| Crystal | Case | Method | Remark | Result |
|---|---|---|---|---|
| V_Ge center in the near-interface region of SiO2-on-Si0.75Ge0.25(001) with Si0.75Ge0.25 strained in plane to Si | d_int = 2.1 Å in Si0.75Ge0.25 (interface #1), 1NN shell: 1 Ge, 3 Si | HISS | one site in one model; a metastable level in HSE06; a lower state of another sort isn't counted; the same calculation in HSE06 missed its lab check | (-1/-2) charge transition level above the VBM of Si0.75Ge0.25 1.10 eV |
| Si vacancy with added H near the interface of HfO2/SiO2 on Si0.75Ge0.25(001) strained to Si | 3.1 Å into the Si0.75Ge0.25 from interface 1, its upper (001) face against SiO2 | HSE06 | one site in one model; one charge is only metastable; an unsure charge correction; this method missed its lab check | (+1/-4) charge transition level above the VBM of Si0.75Ge0.25 -0.25 eV; (-2/-3) charge transition level above the VBM of Si0.75Ge0.25 -2.33 eV; (-3/-4) charge transition level above the VBM of Si0.75Ge0.25 -0.49 eV |
| Si vacancy near the pseudomorphic Si0.75Ge0.25/Si(001) interface | 4.8 Å into the Si0.75Ge0.25 from interface 1, site bonded to 4 Si | TASK | one site in one model; a nearby site is lower; a lower state of another sort isn't counted; includes a wider rearrangement of the stack; the same calculation in HSE06 missed its lab check | (0/-1) charge transition level above the VBM of Si0.75Ge0.25 0.38 eV; (-1/-2) charge transition level above the VBM of Si0.75Ge0.25 0.44 eV |